ωB97X-D3(BJ) gives gaseous NbF5(OMe2)⁻ (doublet, anion of: (dimethyl ether)pentafluoroniobium) a highest Hirshfeld spin population among the fluorine atoms of 0.05 and a Hirshfeld spin population on the dimethyl ether ligand of 0.03.